| compound | case | functional | remark | result |
|---|---|---|---|---|
| amorphous Si3N4 with 4.3 F and 4.3 NH per nm² | W atom (bonded to 6 F, and to N of the surface) of intact adsorbed WF6, coverage 0.86 per nm² | r²SCAN on r²SCAN+rVV10 geometries | one small patch, and a learned potential made the glass; the surface is metastable, as it has a lower form; at best metastable, as a reacted form is lower; less sure, as electrons probably drifted into a level that the hole pulls down | QTAIM charge of W in the presence of the core hole, including the hole's charge 3.17 e; increase in the adsorbate's Bader electron population with the core hole (an overestimate of the charge transfer) 0.39 |
| (101)-oriented α-cristobalite SiO$_2$ with a single-silanol surface concentration of 4.9 × 10¹⁴ cm⁻² | W atom (in F4W; bonded to 4 F, and to 2 O of the surface) of the adsorbed product of the step O-H* + O-WF5* → (O)2WF4* + HF (earlier: WF6 binds at O-H and loses F as HF), surface coverage 0.61 nm⁻² | r²SCAN on r²SCAN+rVV10 geometries | the product may have lower forms; less sure, as electrons probably drifted into a level that the hole pulls down | QTAIM charge of W in the presence of the core hole, including the hole's charge 3.17 e; increase in the adsorbate's Bader electron population with the core hole (an overestimate of the charge transfer) 0.65 |
| W(110) (clean surface) | surface W atom (bonded to 10 W, and to I of the adsorbate; level with the adsorbate-free surface's top heavy atom; one of 10 alike) beside reacted SiI4 (split into Si (on W) and 4 × I (on W)), surface coverage 0.88 nm⁻² | r²SCAN on r²SCAN+rVV10 geometries | other products may be lower | ground-state q$_{Bader}$(W) 0.09 e; QTAIM charge of W in the presence of the core hole, including the hole's charge -0.49 e; spread of initial-state W 4f7/2 binding-energy shifts over like sites (maximum minus minimum) 0.10 eV |
| W interstitial in a-Si$_4$O$_5$N$_2$ | q = +3, ensemble mean over amorphous models, lowest-energy site in each | r2SCAN meta-GGA | a learned potential made the glass | net atomic charge of W from Bader analysis 1.69 e; total magnetic moment 2 Bohr magnetons |